{"compound": "Ga2ScN3", "space_group": "I-4m2", "system": "on the lattice of Ga2AlN3", "method": "GGA-PBEsol", "average nearest-neighbor distance [Å]": 1.914, "average distance from the Sc site to its 4 nearest neighbors [Å]": 1.997}
{"compound": "delafossite copper gallium oxide", "system": "+2.4% (0001) biaxial strain", "method": "GGA-PBEsol", "a-axis lattice constant [Å]": 3.045, "lattice constant c [Å]": 16.97, "D_calc [g/cc]": 6.043, "average nearest-neighbor distance [Å]": 1.885, "smallest first-neighbour distance of gallium [Å]": 2.016, "longest Ga–neighbour distance in the first coordination sphere [Å]": 2.016, "expt.": "unstrained CuGaO2 (R-3m): density = 6.034 g/cm³ (X-ray); unstrained CuGaO2 (delafossite, R-3m): a = 2.977, c = 17.171 Å"}